DFT results

LaCu3O6 (R-3m, #166) was studied in r2SCAN, where its theoretical band gap equals 0.72 eV.
Within r2SCAN+U, Li10Fe6V(PO4)8 (P1, #1) is found to have a density of 3.42 g/cm³ and an energy above competing phases of 22 meV/atom.